Computed values

Ba3GeSe4 (P4/mmm, tetragonal) by HSE06 => theoretical smallest direct gap 1.765 eV, median energy of the optical transitions 4.401 eV
Se (C2/m), at 8 GPa by RPA@r2SCAN (remark: doubtful: it includes the strain energy of another functional's geometry) => enthalpy relative to the R-3m structure 56.43 meV/atom
PdAg5 (Cmmm, orthorhombic) by PBEsol => theoretical band gap 0.00 eV
CrRh4CuAl2 (P4/mmm, tetragonal) by r2SCAN => density of states within about 0.2 eV of the Fermi level 0.413 states/eV per atom, spin polarisation near the Fermi level 45.59 %, largest spin moment on one atom 2.660 μB
Ir2TiGa (Fm-3m, cubic), cell parameters taken from Ir2ZnGa by PET-MAD-S 1.6 (machine-learned potential) => elastic constant C11 178.1 GPa, elastic constant C12 334.1 GPa, elastic constant C44 142.5 GPa
MnPtPdCu (F-43m, cubic) by HSE06 (remark: not the ground state) => theoretical band gap 0.00 eV
TaNbTe4 (R3m, rhombohedral) by r2SCAN+D3(BJ) => density 8.107 g/cm³, mean distance to the nearest neighbour 2.791 Å, lattice constant a 3.685 Å, lattice constant c 40.98 Å, mean distance from the Te site to its 3 nearest neighbours 2.792 Å
B2 VRu, at 4 gigapascals by HISS => theoretical band gap 0.00 eV [experiment: VRu (CsCl type, Pm-3m) at ambient pressure: band gap 0 eV (a metal, no gap)]
CdIn2SiO6 (R3, rhombohedral), ordering with R3 symmetry, 65% of pairs unlike by HSE06 => theoretical band gap 3.06 eV
Sc3RuIr2In3 (P-62m, hexagonal) by PET-OMAD-S (machine-learned potential) (remark: without LO-TO splitting) => top optical phonon 244 cm⁻¹
CaTiBr6 (R-3) by PBEsol => density 4.087 g/cm³, mean distance to the nearest neighbour 2.549 Å, lattice constant a 6.628 Å, lattice constant c 18.18 Å, mean distance from the Br site to its first shell of neighbours 2.501 Å
NbMo (Pm-3m, cubic) by LDA => elastic constant C44 67.90 GPa, Poisson's ratio (Hill average) 0.335, longitudinal speed of sound in a polycrystal 6.088 km/s, transverse speed of sound in a polycrystal 3.032 km/s, elastic Debye temperature 401.7 K [experiment: Nb0.5Mo0.5 (alloy, bcc, Im-3m): Debye temperature 380 K (calorimetric)]